First-principles data

Task: estimate the r2SCAN+rVV10 result for cubic NiIn$_2$ (Fm$\bar{3}$m, #225).
Answer: calculated density 8.29 g cm⁻³, decomposition energy (negative if stable) 19 meV per atom, cohesive energy per atom 3.59 eV/atom and DOS(E$_F$) 0.42 per eV per atom

Q: What does r2SCAN give for tetragonal LaPtGe (I4$_1$md, #109)?
A: The calculated density is 9.76 g cm⁻³, the decomposition energy (negative if stable) is -68 meV per atom, the cohesive energy per atom is 5.70 eV/atom and the DOS(E$_F$) is 0.55 per eV per atom.

Q: What does r2SCAN give for cubic Bi$_2$Si$_3$O$_6$(BO$_3$)$_2$ (I2$_1$3, #199)?
A: The decomposition energy (negative if stable) is 76 meV per atom.

Task: estimate the rev-vdW-DF2 result for trigonal Cu$_2$HfCl$_6$ (P$\bar{3}$, #147).
Answer: ΔH$_f$ -1.3 eV/atom

Task: estimate the r2SCAN result for interstitial hydrogen in monoclinic Ca$_5$Pt$_2$ (C2/c, #15).
Answer: binding energy of a single interstitial H atom 0.73 eV, change in cell volume induced by one extra hydrogen atom -7.4 Å^3 and net spin moment change of the simulation cell after inserting one hydrogen atom 0.00 Bohr magnetons

Q: What does r2SCAN give for rhombohedral Mg$_2$GaSbO$_6$ (R3, #146)?
A: The ΔH$_f$ is -2.3 eV/atom.

Q: What does r2SCAN give for rutile magnesium difluoride?
A: The E$_{ST}$ (hole) is 1.42 eV and the depth of the in-gap state of the self-trapped hole is 3.50 eV.

Task: estimate the r2SCAN result for hexagonal CaCuSi (P6$_3$/mmc, #194).
Answer: net magnetic moment μ 0.0 μ_B/atom

Task: estimate the r2SCAN+rVV10 result for a (001)-oriented surface of tetragonal CdBr (I4/mmm, #139).
Answer: VBM depth below vacuum 6.3 eV

Task: estimate the G0W0@r2SCAN result for rhombohedral zinc dichloride (ZnCl$_2$) (R$\bar{3}$m, #166).
Answer: calculated G0W0 band gap 6.74 eV

Q: What does r2SCAN+rVV10 give for BaBiO2I (P4/nmm)?
A: The calculated density is 7.03 g cm⁻³, the decomposition energy (negative if stable) is 189 meV per atom and the cohesive energy per atom is 4.26 eV/atom.

Q: What does VASP (r2SCAN) give for Si with 3×10¹⁶ cm⁻³ Al at +0.36% strain (remark: the next with an even envelope)?
A: The ΔE to the next level is 26.6 meV.

Q: What does r2SCAN give for CaB2O4 (Pbcn)?
A: The ΔH$_f$ is -2.9 eV/atom.
As measured, it has a formation enthalpy of -2077 kJ/mol, or -3.075 eV/atom (298 K).

Q: What does r2SCAN give for RhCu2Be2 (P2/m)?
A: The calculated density is 7.90 g cm⁻³, the decomposition energy (negative if stable) is 50 meV per atom, the cohesive energy per atom is 4.48 eV/atom and the DOS(E$_F$) is 0.23 per eV per atom.

Q: What does PET-MAD, on a structure that it relaxed and DFT didn't give for a (110)-oriented surface of cubic PaAu$_2$In (Fm$\bar{3}$m, #225)?
A: The H adsorption energy from a machine-learned potential (structure relaxed with the same potential) is -0.19 eV.

Task: estimate the r2SCAN+rVV10 result for the (001) surface of Tl2Cu3AlSe4 (P42/mcm).
Answer: ionization energy (IE) calculated with a semilocal XC functional 3.51 eV and CBM depth below vacuum (semi-local functional) 2.72 eV

Task: estimate the HSE06 result for rhombohedral rubidium germanium tribromide (RbGeBr$_3$) (R3c, #161).
Answer: calculated direct gap E$_g$^dir 1.67 eV

Task: estimate the r2SCAN+rVV10 result for rhombohedral KAc$_3$P$_2$Te$_2$ (R$\bar{3}$m, #166).
Answer: average volume per atom 35 A^3/atom

Q: What does r2SCAN give for configuration 028285 of 3 N and 3 H added to Ru(0001) lacking 1 host Ru?
A: The E$_{rel}$ (start = 0) is -1.42 eV.

Q: What does r2SCAN+rVV10 give for trigonal tin(IV) selenide (SnSe$_2$) (P$\bar{3}$c1, #165)?
A: The net magnetic moment μ is 0.0 μ_B/atom.

Task: estimate the HSE06 result for cubic CdRh$_2$S$_4$ (Fd$\bar{3}$m, #227).
Answer: calculated band gap 1.9 eV

Q: What does r2SCAN give for Ti5(CN2)N5 (Pmmm)?
A: The ΔH$_f$ is -1.3 eV/atom.

Q: What does r2SCAN give for melilite-type Y$_2$Be$_2$SiO$_7$?
A: The calculated direct gap E$_g$^dir is 5.93 eV.

Q: What does VASP (PBEsol with hybrid band edges) give for 10^19.8 cm⁻³ Ga-doped germanium grown at a temperature of 840 °C (remark: in holes, at the solubility limit)?
A: The log₁₀ of the upper limit on doping in cm⁻³ is 20.62.